DFT results

## C16H11BrO2 (space group P-1)
r2SCAN+rVV10 results
principal EFG component V_zz at the Br site: 72.4 ×10²¹ V/m²
Br quadrupolar asymmetry parameter η_Q: 0.11
magnitude of e²qQ/h at the Br site: 541 MHz
maximum bromine nuclear quadrupole resonance (NQR) frequency: 271 MHz

## MgRh4Zn2Ga (space group P4/mmm)
r2SCAN results
product of resistivity and electron mean free path along the least favourable axis: 10.6 ×10⁻¹⁶ Ω m²

## Zr3Eu5S12 (space group P-62m)
r2SCAN results
fractional change in magnetic moment per fractional change in volume: 0.03
hydrostatic bulk modulus: 65.7 GPa

## Zn2MgBaGe2 (space group P-3m1)
r2SCAN results
calculated E_gap: 0.00 eV

## Au6La2Ca (space group P6/mmm)
r2SCAN results
energy width ΔE of the hyperbolic window: 0.00 eV
absorptive part ε_2 of the interband dielectric function averaged from 800 to 2500 nm: 28

## Ni2LaSbAs (space group P4/nmm)
r2SCAN results
density of states at the Fermi energy: 0.36 per eV per atom

## Fe2VY (space group P4/mmm)
r2SCAN results
energy width ΔE of the hyperbolic window: 0.00 eV
absorptive part ε_2 of the interband dielectric function averaged from 800 to 2500 nm: 38

## Ga2Mg2Te5 (space group P-3m1)
r2SCAN+rVV10 shifted to the HSE06 gap results
RI (long-wavelength limit): 2.93
ε_inf: 8.57
optical constant n at 589 nm: 3.39
long-wavelength birefringence: 0.238
589 nm birefringence: 0.732
lowest photon energy with direct absorption coefficient α_dir ≥ 1 μm⁻¹: 1.39 eV

## Ru2LaAsN (space group Cmcm)
r2SCAN results
interband ε_2 at 0.5 eV: 60
interband ε_2 at 0.75 eV: 46
interband ε_2 at 1 eV: 30
interband ε_2 at 1.25 eV: 26
interband ε_2 at 1.5 eV: 22
interband ε_2 at 2 eV: 24

## W5Nb2Ta5 (space group C2/m)
r2SCAN results
atomic volume: 17.0 Å3/atom

## MnDy2BaO5 (space group Pnma)
r2SCAN+U results
principal EFG component V_zz at the Ba site: 10.7 ×10²¹ V/m²
Ba quadrupolar asymmetry parameter η_Q: 0.20
magnitude of e²qQ/h at the Ba site: 61.2 MHz
maximum barium nuclear quadrupole resonance (NQR) frequency: 30.8 MHz
principal EFG component V_zz at the Mn site: 5.42 ×10²¹ V/m²
Mn quadrupolar asymmetry parameter η_Q: 0.09

## Hg2PbO4 (space group C2/m)
r2SCAN results
d_NN(Hg–O): 2.03 Å
d_NN(Pb–O): 2.12 Å

## Ca4Ti4O11 (space group P1)
r2SCAN+U results
ratio of bulk modulus to shear modulus: 1.90
longitudinal wave speed c_L: 8.27 km/s
transverse speed of sound: 4.60 km/s
average sound velocity: 5.12 km/s
T_D: 667 K
theoretical minimum κ_L: 1.9 W/m-K

## Ba4Ge2O (space group P21/m)
r2SCAN results
n(O 2p) per atom summed over filled states: 5.2
occupied O 2p band center relative to the Fermi level: -4.04 eV

## W7Nb (space group P4/mmm)
r2SCAN results
ω_p: 6.10 eV
v_F,rms: 8.64 ×10⁵ m/s
λ × ρ_0: 13.1 ×10⁻¹⁶ Ω m²
lowest plasma frequency ω_p: 6.09 eV
largest intraband plasma frequency: 6.12 eV
resistivity–mean free path product along the best axis: 12.3 ×10⁻¹⁶ Ω m²

## SnPt2Te3 (space group P-3m1)
r2SCAN+rVV10 results
energy width ΔE of the hyperbolic window: 0.00 eV
absorptive part ε_2 of the interband dielectric function averaged from 800 to 2500 nm: 43

## Cr3AmB4O12 (space group C2)
HSE06 results
max. abs. magnetic moment per Am atom (within atomic spheres): 5.49 μB
max. abs. magnetic moment per Cr atom (within atomic spheres): 2.45 μB

## Zn4CoO5 (space group P3m1)
r2SCAN+U shifted to the HSE06 gap results
RI (long-wavelength limit): 1.98
ε_inf: 3.92
optical constant n at 589 nm: 2.12
long-wavelength birefringence: 0.002
589 nm birefringence: 0.021
lowest photon energy with direct absorption coefficient α_dir ≥ 1 μm⁻¹: 2.31 eV

## K2PmDyS4 (space group P2/m)
r2SCAN+rVV10 shifted to the HSE06 gap results
RI (long-wavelength limit): 2.17
ε_inf: 4.71
optical constant n at 589 nm: 2.28
long-wavelength birefringence: 0.113
589 nm birefringence: 0.143
V-number: 14

## Ir2Co (space group Cmcm)
r2SCAN results
calculated E_gap: 0.00 eV

## Sc2NiPtGa4 (space group Amm2)
r2SCAN results
incompressibility: 125 GPa

## VMnPbCl6 (space group P-31c)
HSE06 results
max. abs. magnetic moment per Mn atom (within atomic spheres): 4.50 μB
max. abs. magnetic moment per V atom (within atomic spheres): 2.50 μB

## Li5Ni7O12 (space group C2)
r2SCAN+U shifted to the HSE06 gap results
calculated offset of the absorption onset above the band gap: 0.12 eV
lowest photon energy with direct absorption coefficient α_dir ≥ 10 μm⁻¹: 2.30 eV
α at 589 nm (direct transitions only): 3.6 per μm
η_max of an ideal 0.5 μm thick solar cell (direct transitions only): 22.1 %

## NpCl2F (space group Cm)
HSE06 results
calculated E_gap: 3.55 eV

## Bi2Y2O7 (space group Fd-3m)
r2SCAN results
λ_dip (reflectance): 440 nm
reflectance at the dip: 16 %

## MoSnO4 (space group I41md)
r2SCAN results
elastic tensor component C11: 451 GPa
elastic tensor component C12: 33.1 GPa
elastic tensor component C13: 170 GPa
elastic tensor component C33: 446 GPa
elastic tensor component C44: 102 GPa
elastic tensor component C66: 37.3 GPa

## CuAgAuZn3 (space group P21/m)
r2SCAN results
unscreened free-carrier plasma energy ħω_p: 8.25 eV
minimum unscreened plasma energy over polarizations: 7.87 eV
lowest volume plasmon energy E_p: 9.73 eV
plasmonic quality factor −ε_1/ε_2 at 633 nm: 1.6
solar absorptance at zero transmittance: 18 %
daylight transmission at 10 nm thickness: 28 %

## PtNi (space group I41/amd)
r2SCAN results
magnetization: 0.56 T
spin polarization at the Fermi level: -68 %
expt.: PtNi (disordered, Fm-3m): saturation moment per atom = 0.25 μB (disordered, vibrating sample magnetometer)

## SmRh3Si2 (space group P6/mmm)
r2SCAN results
Sm-5d N(E_F) per eV per Sm atom: 0.24
Rh-4d N(E_F) per eV per Rh atom: 0.20
Si-3p N(E_F) per eV per Si atom: 0.20

## NiSc2S (space group Cmcm)
r2SCAN results
product of resistivity and electron mean free path along the least favourable axis: 54.7 ×10⁻¹⁶ Ω m²

## C8H8CaO8 (space group P-1)
r2SCAN+rVV10 results
electron m* at 12° relative to the a axis: 1.4 mₑ
effective mass of electrons at an angle of 12° to the crystallographic b axis: 2.4 mₑ
electron mass 17° off the ab-plane normal: 3.3 mₑ

## NaLi2Bi3S6 (space group C2/m)
r2SCAN shifted to the HSE06 gap + spin-orbit coupling results
calculated offset of the absorption onset above the band gap: 0.13 eV
lowest photon energy with direct absorption coefficient α_dir ≥ 10 μm⁻¹: 2.17 eV
α at 589 nm (direct transitions only): 7.3 per μm
η_max of an ideal 0.5 μm thick solar cell (direct transitions only): 28.6 %